DFT results

CH₃OH* dissociation to CH₂OH* and H* on the Mo(110) surface at a Cp precoverage of 2.3 nm⁻² (1.75 nm² cell) was studied in optB88-vdW//rev-vdW-DF2 (remark: the same calculation in rev-vdW-DF2 missed its lab check on clean surfaces' barriers), where its energy barrier for the surface reaction from the adsorbed initial state equals 0.85 eV and its Ea,rev (from separately adsorbed products) equals 1.26 eV.